1. Al<sub>2</sub>In<sub>6</sub>P<sub>5</sub>As<sub>3</sub> (No. 1): DFT (r2SCAN) lattice parameter a 4.143 Å, length of lattice vector b 7.182 Å, lattice parameter c 14.40 Å
2. ZnCa<sub>2</sub>Si<sub>2</sub>O<sub>7</sub> (No. 113), Bi at the Zn position, on 1 of 4 sublattice sites: DFT (r2SCAN) lattice parameter a 8.021 Å, lattice parameter c 5.015 Å, ⟨d<sub>NN</sub>⟩ (dopant site, 4-fold coordination) 2.305 Å, change in average atomic volume 5.458 %
3. Ti3Mn8Al (P3m1), V substituting for Ti (next to 3 Al, 12 Mn and 1 Ti), 1 in 9: DFT (r2SCAN) lattice parameter a 4.668 Å, lattice parameter c 7.713 Å, ⟨d<sub>NN</sub>⟩ (dopant site, 16-fold coordination) 2.754 Å, change in average atomic volume -0.578 %
4. SrCa2Pt9 (R-3m), Na substituting for Sr, 1 in 4: DFT (r2SCAN) lattice parameter a 5.400 Å, lattice parameter c 26.39 Å, ⟨d<sub>NN</sub>⟩ (dopant site, 20-fold coordination) 3.387 Å, change in average atomic volume -0.584 %
5. Ir<sub>3</sub>Fe (No. 221), Sb at the Fe position, on 1 of 8 sublattice sites: DFT (r2SCAN) lattice parameter a 3.829 Å, ⟨d<sub>NN</sub>⟩ (dopant site, 12-fold coordination) 2.765 Å, change in average atomic volume 1.453 %
6. IrNb (No. 123), Sb at the Ir position, on 1 of 16 sublattice sites: DFT (r2SCAN) lattice parameter a 2.855 Å, lattice parameter c 3.930 Å, ⟨d<sub>NN</sub>⟩ (dopant site, 12-fold coordination) 2.912 Å, change in average atomic volume 1.147 %
7. Ga<sub>2</sub>InTe<sub>2</sub>Se (No. 8): HSE06+D3 lattice parameter a 17.76 Å, length of lattice vector b 4.068 Å, lattice parameter c 10.87 Å, density ρ 5.244 g cm⁻³, average nearest-neighbor distance ⟨d<sub>NN</sub>⟩ 2.573 Å, β (conventional cell) 108.4 deg
8. monoclinic fergusonite NbLuO<sub>4</sub>, Re at the Lu position, on 1 of 4 sublattice sites: hybrid DFT (HSE06) lattice parameter a 6.918 Å, length of lattice vector b 10.92 Å, lattice parameter c 4.960 Å, ⟨d<sub>NN</sub>⟩ (dopant site, 8-fold coordination) 2.337 Å, change in average atomic volume -1.327 %
9. Bi<sub>3</sub>Pd<sub>2</sub>Ba (No. 166): DFT (r2SCAN) lattice parameter a 8.790 Å, lattice parameter c 16.50 Å
10. CuSiO<sub>3</sub> (No. 51), Sc at the Cu position, 25% Sc doping: r2SCAN+D3(BJ) (remark: not the ground state) lattice parameter a 9.025 Å, length of lattice vector b 2.853 Å, lattice parameter c 4.637 Å, ⟨d<sub>NN</sub>⟩ (dopant site, 4-fold coordination) 2.013 Å, change in average atomic volume 4.803 %
11. TiHf<sub>2</sub>N<sub>2</sub>O<sub>3</sub> (No. 38): hybrid DFT (HSE06) lattice parameter a 10.46 Å, length of lattice vector b 3.927 Å, lattice parameter c 10.22 Å
12. Al<sub>2</sub>CuCr (No. 123): DFT (r2SCAN) lattice parameter a 4.083 Å, lattice parameter c 3.215 Å
13. GaPd<sub>2</sub>Sc (No. 194): DFT (r2SCAN) lattice parameter a 4.278 Å, lattice parameter c 8.562 Å, density ρ 8.016 g cm⁻³, average nearest-neighbor distance ⟨d<sub>NN</sub>⟩ 2.643 Å, minimum interatomic distance 2.575 Å
14. SnAlRu<sub>3</sub>Y (No. 187): DFT (r2SCAN) lattice parameter a 5.582 Å, lattice parameter c 4.034 Å
15. PtFeTi<sub>2</sub> (No. 123): DFT (r2SCAN) lattice parameter a 2.868 Å, lattice parameter c 6.844 Å
16. Cu<sub>2</sub>Mg<sub>2</sub>Ca (No. 139): DFT (r2SCAN) lattice parameter a 4.192 Å, lattice parameter c 11.63 Å
17. Al<sub>5</sub>Ni<sub>4</sub>Ti (No. 123), Ag at the Ni position (site 2 of 2), on 1 of 16 sublattice sites: DFT (r2SCAN) lattice parameter a 2.865 Å, lattice parameter c 15.59 Å, ⟨d<sub>NN</sub>⟩ (dopant site, 8-fold coordination) 2.599 Å, change in average atomic volume 1.667 %
18. La<sub>6</sub>P<sub>5</sub>S (No. 12): DFT (r2SCAN) lattice parameter a 7.399 Å, length of lattice vector b 12.81 Å, lattice parameter c 7.399 Å
19. GaInSc<sub>3</sub>N<sub>5</sub> (No. 160): DFT (r2SCAN) lattice parameter a 3.175 Å, lattice parameter c 38.58 Å
20. ZnTa2N4 (Fd-3m): DFT (r2SCAN) lattice parameter a 8.728 Å
21. AlMnNb<sub>6</sub> (No. 200): DFT (r2SCAN) lattice parameter a 5.120 Å
22. tetragonal TiMg<sub>2</sub>O<sub>4</sub>, Hf at the Ti position, on 1 of 4 sublattice sites: DFT (r2SCAN) lattice parameter a 6.017 Å, lattice parameter c 8.447 Å, ⟨d<sub>NN</sub>⟩ (dopant site, 6-fold coordination) 2.065 Å, change in average atomic volume 2.104 %
23. L12 Ni<sub>3</sub>Ge, Mo at the Ge position, 25% Mo doping: DFT (r2SCAN) lattice parameter a 3.549 Å, ⟨d<sub>NN</sub>⟩ (dopant site, 12-fold coordination) 2.503 Å, change in average atomic volume 1.437 %
24. PdTi<sub>5</sub>Sb<sub>2</sub> (No. 15): DFT (r2SCAN) lattice parameter a 11.68 Å, length of lattice vector b 10.45 Å, lattice parameter c 5.205 Å
25. NbTa<sub>4</sub>Hf<sub>3</sub>C<sub>8</sub> (No. 8): DFT (r2SCAN) lattice parameter a 5.539 Å, length of lattice vector b 3.198 Å, lattice parameter c 21.01 Å
26. NaLiO2 (P63/mmc): hybrid DFT (HSE06) lattice parameter a 3.283 Å, lattice parameter c 8.683 Å, density ρ 2.537 g cm⁻³, average nearest-neighbor distance ⟨d<sub>NN</sub>⟩ 1.845 Å, minimum interatomic distance 1.486 Å
27. Ga<sub>2</sub>In (No. 227), Sn at the Ga position, on 1 of 16 sublattice sites: DFT (r2SCAN) lattice parameter a 8.074 Å, ⟨d<sub>NN</sub>⟩ (dopant site, 6-fold coordination) 3.119 Å, change in average atomic volume 3.077 %
28. AlPS<sub>3</sub>Se (No. 1): DFT (r2SCAN) lattice parameter a 5.630 Å, length of lattice vector b 5.735 Å, lattice parameter c 5.906 Å, density ρ 2.719 g cm⁻³, average nearest-neighbor distance ⟨d<sub>NN</sub>⟩ 2.115 Å, average distance from Al to its 4 nearest neighbors 2.306 Å
29. Hf<sub>5</sub>Te<sub>4</sub> (No. 87), Ag at the Hf position (13-fold site), on 1 of 15 sublattice sites: DFT (r2SCAN) lattice parameter a 10.68 Å, lattice parameter c 3.873 Å, ⟨d<sub>NN</sub>⟩ (dopant site, 13-fold coordination) 3.294 Å, change in average atomic volume 1.310 %
30. BiCa<sub>2</sub>AsO<sub>6</sub> (No. 36), Ti at the Bi position, on 1 of 4 sublattice sites: hybrid DFT (HSE06) lattice parameter a 8.923 Å, length of lattice vector b 12.01 Å, lattice parameter c 5.505 Å, ⟨d<sub>NN</sub>⟩ (dopant site, 4-fold coordination) 1.941 Å, change in average atomic volume -1.066 %
31. KNbO3 (P4mm), Mo substituting for Nb, 1 in 6: DFT (PBEsol) lattice parameter a 3.977 Å, lattice parameter c 3.972 Å, ⟨d<sub>NN</sub>⟩ (dopant site, 6-fold coordination) 1.943 Å, change in average atomic volume -1.959 %
32. AlGaInSb<sub>3</sub> (No. 3), Si at the In position, on 1 of 4 sublattice sites: DFT (r2SCAN) lattice parameter a 6.293 Å, length of lattice vector b 6.303 Å, lattice parameter c 9.795 Å, ⟨d<sub>NN</sub>⟩ (dopant site, 4-fold coordination) 2.648 Å, change in average atomic volume -1.173 %